[r2SCAN+rVV10] Pa2CCl (R-3m, rhombohedral): formation energy = -1.04 eV per atom
[optB86b-vdW] CuSb16F47 (P1, triclinic), spin-restricted: formation energy = -2.31 eV per atom
[r2SCAN] Ti47VBeGe47 (Pm): formation energy = -0.61 eV per atom
[r2SCAN+rVV10] Ba5BeB2N6 (I4/mmm): formation energy = -1.13 eV per atom
[r2SCAN] Sc6Ru6Ga17 (Fm-3m, cubic): formation energy = -0.59 eV per atom
[r2SCAN] Zr2RhPt7 (Cmmm, orthorhombic): formation energy = -0.87 eV per atom
[r2SCAN+rVV10] Mg10(CN2)9BrCl (P-3m1): formation energy = -0.86 eV per atom
[r2SCAN] Na3La(O2)3 (P213, cubic): formation energy = -1.62 eV per atom
[r2SCAN] Cu2W4O13 (P-1, triclinic): formation energy = -1.98 eV per atom
[r2SCAN+rVV10] Cs2K2MgIn2As4 (Pban): formation energy = -0.65 eV per atom
[HSE06] Li23N8H (P3m1, trigonal): formation energy = -0.38 eV per atom
[r2SCAN] Re2Pd3 (R-3m, rhombohedral): formation energy = 0.12 eV per atom
[r2SCAN] LiCaPr5C2Br10 (Cm, monoclinic): formation energy = -1.72 eV per atom
[HSE06] double perovskite LiLa2SbO6: formation energy = -2.70 eV per atom
[r2SCAN] NaRhRuO4 (Pnma, orthorhombic): formation energy = -1.26 eV per atom
[r2SCAN] GeAs2O5 (P21, monoclinic): formation energy = -1.42 eV per atom